According to GGA-PBEsol, NiFe2TiO6 in R3 has a density of 5.539 g/cm³, a mean distance to the nearest neighbour of 1.904 Å, a lattice constant a of 4.867 Å, a lattice constant c of 13.77 Å and a mean distance from the Fe site to its 6 nearest neighbours of 1.965 Å. At the r2SCAN meta-GGA level, CaFeNiSi2 in C2 shows a density of 4.652 g/cm³, a mean distance to the nearest neighbour of 2.406 Å, a lattice constant a of 5.558 Å, a lattice constant b of 16.50 Å, a lattice constant c of 5.652 Å and a β of the conventional cell of 119.4 °. According to r2SCAN meta-GGA, Au3Cu7 in C2/m has a density of 12.87 g/cm³, a mean distance to the nearest neighbour of 2.611 Å, a lattice constant a of 13.63 Å, a lattice constant b of 3.763 Å, a lattice constant c of 5.334 Å and a β of the conventional cell of 102.2 °. At the r2SCAN meta-GGA level, TiNbBi in P4/nmm shows a density of 9.812 g/cm³, a mean distance to the nearest neighbour of 2.904 Å, a lattice constant a of 3.614 Å, a lattice constant c of 9.062 Å and a mean distance from the Bi site to its 10 nearest neighbours of 2.991 Å. Experimentally, Pb2Bi2S5 (cosalite, Pnma) has a density of 7.12 g/cm³ (calculated from unit cell, X-ray). At the rev-vdW-DF2 level, Pb2Bi2S5 in P3m1 (ordered P3m1 structure with 36% unlike-atom pairs) shows a density of 6.948 g/cm³, a mean distance to the nearest neighbour of 2.836 Å, a lattice constant a of 4.100 Å and a lattice constant c of 32.59 Å. According to HSE06 hybrid DFT, Sr2La2ZnW2O12 in R-3 has a density of 7.266 g/cm³, a mean distance to the nearest neighbour of 2.039 Å, a lattice constant a of 5.643 Å, a lattice constant c of 26.80 Å and a mean distance from the Sr site to its 6 nearest neighbours of 2.575 Å. At the r2SCAN meta-GGA level, Mg2BeCd3S6 in P3m1 shows a density of 3.586 g/cm³, a mean distance to the nearest neighbour of 2.402 Å, a lattice constant a of 3.983 Å, a lattice constant c of 19.79 Å and a mean distance from the S site to its first shell of neighbours of 2.457 Å. According to r2SCAN meta-GGA, ordered Hg0.375Cd0.625S0.875Se0.125 in P3m1 has a density of 5.825 g/cm³, a mean distance to the nearest neighbour of 2.561 Å, a lattice constant a of 4.201 Å, a lattice constant c of 27.37 Å and a mean distance from the Cd site to its 4 nearest neighbours of 2.565 Å. At the GGA-PBEsol level, LaBiS in P4/nmm shows a density of 7.797 g/cm³, a mean distance to the nearest neighbour of 2.895 Å, a lattice constant a of 4.249 Å, a lattice constant c of 8.963 Å and a mean distance from the Bi site to its 2 nearest neighbours of 3.005 Å. At the r2SCAN+D3(BJ) level, Te3P4 in R-3m shows a density of 5.399 g/cm³, a mean distance to the nearest neighbour of 2.632 Å, a lattice constant a of 3.778 Å, a lattice constant c of 75.63 Å and a mean distance from the P site to its first shell of neighbours of 2.649 Å. According to r2SCAN meta-GGA, Y8InSb3Te4 in R-3m has a density of 5.909 g/cm³, a mean distance to the nearest neighbour of 3.060 Å, a lattice constant a of 8.771 Å, a lattice constant c of 21.53 Å and a mean distance from the In site to its 6 nearest neighbours of 3.012 Å. According to r2SCAN meta-GGA, RuCuZn2 in Fm-3m has a density of 9.475 g/cm³, a mean distance to the nearest neighbour of 2.562 Å, a lattice constant a of 5.916 Å and a shortest distance from Ru to another atom of 2.562 Å. At the r2SCAN+D3(BJ) level, Zr3S2Se2Te2 in P-3m1 (ordered P-3m1 structure with 17% unlike-atom pairs) shows a density of 5.270 g/cm³, a mean distance to the nearest neighbour of 2.686 Å, a lattice constant a of 3.803 Å and a lattice constant c of 37.78 Å. According to r2SCAN+D3(BJ), HfSn4S4Se6 in P3m1 has a density of 5.613 g/cm³, a mean distance to the nearest neighbour of 2.639 Å, a lattice constant a of 3.747 Å, a lattice constant c of 30.54 Å and a mean distance from the Hf site to its 6 nearest neighbours of 2.613 Å. According to r2SCAN meta-GGA, Pb3Cu2Zn2P4 in P-3m1 has a density of 7.530 g/cm³, a mean distance to the nearest neighbour of 2.565 Å, a lattice constant a of 4.011 Å, a lattice constant c of 15.88 Å and a mean distance from the Cu site to its 3 nearest neighbours of 2.317 Å. According to r2SCAN meta-GGA, Ni9ZnP2 in P4/mmm has a density of 8.625 g/cm³, a mean distance to the nearest neighbour of 2.386 Å, a lattice constant a of 3.480 Å, a lattice constant c of 10.42 Å and a mean distance from the P site to its 12 nearest neighbours of 2.440 Å. At the r2SCAN meta-GGA level, Co3AgAu2Sb6 in R-3 shows a density of 9.820 g/cm³, a mean distance to the nearest neighbour of 2.628 Å, a lattice constant a of 7.108 Å, a lattice constant c of 16.34 Å and a mean distance from the Au site to its 8 nearest neighbours of 2.844 Å. According to r2SCAN+D3(BJ), TaSeS in P-3m1 has a density of 7.788 g/cm³, a mean distance to the nearest neighbour of 2.519 Å, a lattice constant a of 3.426 Å, a lattice constant c of 24.50 Å and a mean distance from the Ta site to its 6 nearest neighbours of 2.529 Å. According to GGA-PBEsol, Nb5WV4 in P4/mmm has a density of 9.099 g/cm³, a mean distance to the nearest neighbour of 2.719 Å, a lattice constant a of 3.153 Å, a lattice constant c of 15.64 Å and a mean distance from the V site to its 8 nearest neighbours of 2.717 Å. According to GGA-PBEsol, SrCuSb in P4/nmm has a density of 6.106 g/cm³, a mean distance to the nearest neighbour of 2.863 Å, a lattice constant a of 4.572 Å, a lattice constant c of 7.100 Å and a mean distance from the Sb site to its 4 nearest neighbours of 2.720 Å. According to r2SCAN meta-GGA, Cr2MoMnO8 in Cm has a density of 4.554 g/cm³, a mean distance to the nearest neighbour of 1.852 Å, a lattice constant a of 12.10 Å, a lattice constant b of 3.829 Å, a lattice constant c of 6.319 Å and a β of the conventional cell of 107.5 °. At the r2SCAN meta-GGA level, CaYAg2Sn2 in P-3m1 shows a density of 6.556 g/cm³, a mean distance to the nearest neighbour of 2.937 Å, a lattice constant a of 4.756 Å, a lattice constant c of 7.527 Å and a mean distance from the Ag site to its 3 nearest neighbours of 2.746 Å. According to r2SCAN meta-GGA, ZnSi2O5 in C2/c has a density of 4.241 g/cm³, a mean distance to the nearest neighbour of 1.694 Å, a lattice constant a of 6.828 Å, a lattice constant b of 7.823 Å, a lattice constant c of 6.707 Å and a β of the conventional cell of 118.2 °. Measurements on UFe2Si2 (I4/mmm) find a = 3.951, c = 9.53 Å (ThCr2Si2 type). According to GGA-PBEsol, UFe2Si2 in I4/mmm has a density of 9.665 g/cm³, a mean distance to the nearest neighbour of 2.393 Å, a lattice constant a of 3.904 Å, a lattice constant c of 9.152 Å and a mean distance from the Fe site to its 4 nearest neighbours of 2.239 Å.